Computed values

Task: estimate the ωB97M-V/SMD//B3LYP-D4 with no outer waters result for [VCl2(H2O)4]+ in aqueous media (six-coordinate octahedral, total spin 1).
Answer: smallest V–Cl Wiberg bond index (WBI) 0.58, greatest Wiberg index W(V–Cl) 0.59, minimum vanadium–water Wiberg bond index 0.34 and largest Wiberg index between vanadium and any aqua ligand 0.37